- gaseous SbO, name: antimony monoxide: G0W0@ωB97X-D3(BJ)//ωB97X-D3(BJ) (remark: not checked against measurements) ionization energy of occupied level 7, counted from the highest, degenerate levels grouped 17.0 eV, ionization energy of occupied level 8, counted from the highest, degenerate levels grouped 27.7 eV
- gaseous Se(NHMe)(NEtMe), name: (ethylmethylamido)(methylamido)selenium: G0W0@ωB97X-D3(BJ)//ωB97X-D3(BJ) ionization energy of occupied level 7, counted from the highest, degenerate levels grouped 13.6 eV, ionization energy of occupied level 8, counted from the highest, degenerate levels grouped 14.4 eV, ionization energy of occupied level 9, counted from the highest, degenerate levels grouped 15.0 eV, ionization energy of occupied level 10, counted from the highest, degenerate levels grouped 15.4 eV, ionization energy of occupied level 11, counted from the highest, degenerate levels grouped 15.8 eV, ionization energy of occupied level 12, counted from the highest, degenerate levels grouped 16.5 eV